AM05 predicts that Pd$_{3}$Au$_{4}$FeMn (Cm) (remark: doubtful: it includes the strain energy of another functional's geometry) has a mixing enthalpy with respect to C2/m Mn$_{2}$Au$_{4}$Pd$_{3}$ and C2/m Fe$_{2}$Au$_{4}$Pd$_{3}$ of -2.649 meV atom⁻¹.